Computed values

compound; symmetry; functional; MLIP-relaxed volume [Å³/atom]; formation energy ΔEf predicted by a machine-learned interatomic potential (MLIP) for its own relaxed structure [eV/atom]; energy relative to competing phases after MLIP-only relaxation [meV/atom]
LiAg2Sn; #225; a learned potential, which relaxed it where DFT didn't; 17.52; -0.226; -18
LuIrC; #131; a learned potential, which relaxed it where DFT didn't; 15.36; -0.530; 109
Rb2ZnTiO4; #36; a learned potential, which relaxed it where DFT didn't; 17.84; -2.373; 43
KPdBi; #198; a learned potential, which relaxed it where DFT didn't; 31.46; -0.272; 130
Sc2HfReC4; #166; a learned potential, which relaxed it where DFT didn't; 11.54; -0.477; 201
CsPtSi; Pnma; a learned potential, which relaxed it where DFT didn't; 32.72; -0.313; 125
Nb6BeSn2; #189; a learned potential, which relaxed it where DFT didn't; 17.87; -0.191; 73
Tl3Te4; #123; a learned potential, which relaxed it where DFT didn't; 34.22; -0.099; 95
CaN4; #127; a learned potential, which relaxed it where DFT didn't; 12.68; -0.130; 139
La2NiIrSi2; #44; the learned potential PET-OMATPES, at its own relaxed structure and not DFT's; 21.10; -0.895; 33
CaSc5P4; #164; a learned potential, which relaxed it where DFT didn't; 21.68; -1.260; 93
Lu2Pd2Bi; #127; the learned potential PET-MAD, at its own relaxed structure and not DFT's; 21.52; -0.894; 55